- 2H-Si<sub>0.5</sub>Ge<sub>0.5</sub>, (11-20) face, d<sub>slab</sub> = 11.9 Å, hydrogen termination: DFT (PBE) E<sub>surf</sub> with the bulk solid and H<sub>2</sub> molecules as reference states 0.244 J m-2